{"formula": "amorphous In-Ga-Zn oxide (In:Ga:Zn = 1:4:1)", "case": "In atom (bonded to 6 O; 3.85 Å from the defect) at an O vacancy (charge 0; the missing O was bonded to 1 In, 2 Ga and 1 Zn; nearest metals Ga at 1.5 Å, Zn at 1.8 Å, In at 2.3 Å, Ga at 2.8 Å and Zn at 3.1 Å)", "xc": "DFT-r2SCAN", "remark": "such values missed their lab check, which had only other elements; a learned potential made the glass", "quadrupole coupling C_Q of ¹¹⁵In [MHz]": -121, "field-gradient asymmetry η": 0.33}
{"formula": "amorphous In-Zn-O with In:Zn = 2:1", "case": "In atom (bonded to 6 O at 2.10 to 2.28 Å), defect-free, melt-quenched sample 4", "xc": "LAK on r2SCAN geometries", "remark": "such values missed their lab check, which had only other elements; a learned potential made the glass", "quadrupole coupling C_Q of ¹¹⁵In [MHz]": -162}
{"formula": "amorphous In-Ga-Zn oxide (In:Ga:Zn = 10:1:1)", "case": "In atom (with a share of the trapped electrons; neighbours O at 2.13, 2.14, 2.15 and 2.33 Å; nearest metal In at 2.74 Å; 4.39 Å from the defect) at interstitial H (charge -1; as a hydroxyl; nearest metals Ga at 2.4 Å, In at 2.6 Å, In at 2.7 Å, In at 2.7 Å and In at 3.2 Å)", "xc": "DFT-r2SCAN", "remark": "such values missed their lab check, which had only other elements; a learned potential made the glass; metals trap two of the electrons, and in HSE06 such forms are almost never as stable as charge +1; includes a lasting rearrangement of the glass", "quadrupole coupling C_Q of ¹¹⁵In [MHz]": -163, "field-gradient asymmetry η": 0.48}
{"formula": "amorphous In-Ga-O with In:Ga = 2:1", "case": "In atom (bonded to 6 O at 2.06 to 2.30 Å), defect-free, melt-quenched sample 3", "xc": "r2SCAN with semicore states", "remark": "such values missed their lab check, which had only other elements; a learned potential made the glass", "quadrupole coupling C_Q of ¹¹⁵In [MHz]": -90}
{"formula": "amorphous In-Ga-Zn-O (In:Ga:Zn = 3:2:1)", "case": "In atom (bonded to 5 O; 2.85 Å from the defect) at interstitial H (charge +1; as a hydroxyl; nearest metals In at 2.5 Å, Zn at 2.5 Å, Zn at 2.8 Å, In at 2.9 Å and In at 3.0 Å)", "xc": "DFT-r2SCAN", "remark": "such values missed their lab check, which had only other elements; a learned potential made the glass", "quadrupole coupling C_Q of ¹¹⁵In [MHz]": -325, "field-gradient asymmetry η": 0.61}
{"formula": "amorphous In-Ga-Zn-O (In:Ga:Zn = 1:2:1)", "case": "In atom (bonded to 5 O at 2.10 to 2.21 Å), defect-free, melt-quenched sample 8", "xc": "r2SCAN with semicore states", "remark": "such values missed their lab check, which had only other elements; a learned potential made the glass", "quadrupole coupling C_Q of ¹¹⁵In [MHz]": 270}
{"formula": "amorphous In-Zn-O with In:Zn = 5:1", "case": "In atom (bonded to 5 O at 2.06 to 2.25 Å), defect-free, melt-quenched sample 4", "xc": "r2SCAN with semicore states", "remark": "such values missed their lab check, which had only other elements; a learned potential made the glass", "quadrupole coupling C_Q of ¹¹⁵In [MHz]": -261}
{"formula": "amorphous In-Zn oxide (In:Zn = 1:2)", "case": "In atom (bonded to 5 O and 1 H; to 6 O without the defect; 2.06 Å from the defect) at an O vacancy holding one H (charge -1; as H on metal; the missing O was bonded to 2 In and 2 Zn; nearest metals Zn at 1.9 Å, In at 2.1 Å, Zn at 2.4 Å, In at 2.5 Å and Zn at 2.9 Å)", "xc": "HSE06 on r2SCAN geometries", "remark": "such values missed their lab check, which had only other elements; a learned potential made the glass; it may ionize in a larger cell; metals trap two of the electrons, and in HSE06 such forms are almost never as stable as charge +1; includes a lasting rearrangement of the glass; the sign means little, as η is near 1", "quadrupole coupling C_Q of ¹¹⁵In [MHz]": 162}
{"formula": "amorphous In-Ga-Zn-O (In:Ga:Zn = 1:3:2)", "case": "In atom (bonded to 6 O; 3.61 Å from the defect) at interstitial H (charge -1; as a hydroxyl; nearest metals Zn at 2.3 Å, Zn at 2.4 Å, Ga at 2.6 Å, In at 2.6 Å and In at 3.0 Å)", "xc": "DFT-r2SCAN", "remark": "such values missed their lab check, which had only other elements; a learned potential made the glass; metals trap two of the electrons, and in HSE06 such forms are almost never as stable as charge +1", "quadrupole coupling C_Q of ¹¹⁵In [MHz]": 113, "field-gradient asymmetry η": 0.70}
{"formula": "amorphous InGaZnO4 (cooled at 3 K/ps)", "case": "In atom (bonded to 5 O; 3.80 Å from the defect) at interstitial H (charge -1; as H on metal; nearest metals In at 1.8 Å, Zn at 2.5 Å, Ga at 2.9 Å, In at 3.1 Å and Ga at 3.1 Å)", "xc": "LAK on r2SCAN geometries", "remark": "such values missed their lab check, which had only other elements; a learned potential made the glass; usually not the lowest form at this charge; includes a lasting rearrangement of the glass", "quadrupole coupling C_Q of ¹¹⁵In [MHz]": -221}
{"formula": "amorphous In-Ga-Zn-O (In:Ga:Zn = 3:1:1)", "case": "In atom (bonded to 4 O; to 5 O without the defect; 2.50 Å from the defect) at an O vacancy holding one H (charge +1; as H on metal; the missing O was bonded to 2 In and 2 Zn; nearest metals Zn at 1.9 Å, Zn at 1.9 Å, In at 2.1 Å, In at 2.5 Å and Zn at 3.7 Å)", "xc": "HSE06 on r2SCAN geometries", "remark": "such values missed their lab check, which had only other elements; a learned potential made the glass", "quadrupole coupling C_Q of ¹¹⁵In [MHz]": 302}
{"formula": "amorphous In-Zn oxide (In:Zn = 1:3)", "case": "In atom (bonded to 5 O at 2.07 to 2.26 Å), defect-free, quenched sample 7", "xc": "LAK on r2SCAN geometries", "remark": "such values missed their lab check, which had only other elements; a learned potential made the glass", "quadrupole coupling C_Q of ¹¹⁵In [MHz]": -197}
{"formula": "amorphous In-Zn oxide (In:Zn = 1:5)", "case": "In atom (bonded to 4 O; 3.79 Å from the defect) at interstitial H (charge -1; as a hydroxyl; nearest metals Zn at 2.5 Å, Zn at 2.5 Å, Zn at 2.6 Å, Zn at 2.7 Å and In at 2.9 Å)", "xc": "HSE06 on r2SCAN geometries", "remark": "such values missed their lab check, which had only other elements; a learned potential made the glass; it may ionize in a larger cell; metals trap two of the electrons, and in HSE06 such forms are almost never as stable as charge +1; includes a lasting rearrangement of the glass", "quadrupole coupling C_Q of ¹¹⁵In [MHz]": -216}
{"formula": "amorphous In-Ga-O with In:Ga = 1:1", "case": "In atom (bonded to 6 O; to 5 O without the defect; 3.91 Å from the defect) at an O vacancy (charge +2; the missing O was bonded to 1 In and 2 Ga; nearest metals Ga at 1.8 Å, In at 1.9 Å, Ga at 2.9 Å, Ga at 3.2 Å and In at 3.7 Å)", "xc": "LAK on r2SCAN geometries", "remark": "such values missed their lab check, which had only other elements; a learned potential made the glass", "quadrupole coupling C_Q of ¹¹⁵In [MHz]": -197}
{"formula": "amorphous In-Ga-Zn-O (In:Ga:Zn = 2:1:3)", "case": "In atom (with a share of the trapped electrons; neighbours O at 2.13, 2.29, 2.34, 2.56 and 2.57 Å; nearest metal Zn at 2.61 Å; 2.85 Å from the defect) at interstitial H (charge -1; as a hydroxyl; nearest metals Zn at 2.5 Å, Zn at 2.6 Å, Zn at 2.6 Å, Ga at 2.7 Å and In at 2.7 Å)", "xc": "LAK on r2SCAN geometries", "remark": "such values missed their lab check, which had only other elements; a learned potential made the glass; it may ionize in a larger cell; metals trap two of the electrons, and in HSE06 such forms are almost never as stable as charge +1", "quadrupole coupling C_Q of ¹¹⁵In [MHz]": -328, "field-gradient asymmetry η": 0.39}
{"formula": "In₂O₃ with an amorphous structure", "case": "In atom (bonded to 5 O; 2.90 Å from the defect) at interstitial H (charge +1; as a hydroxyl; nearest metals In at 2.4 Å, In at 2.6 Å, In at 2.7 Å, In at 2.9 Å and In at 3.0 Å)", "xc": "HSE06 on r2SCAN geometries", "remark": "such values missed their lab check, which had only other elements; a learned potential made the glass; the sign means little, as η is near 1", "quadrupole coupling C_Q of ¹¹⁵In [MHz]": -221}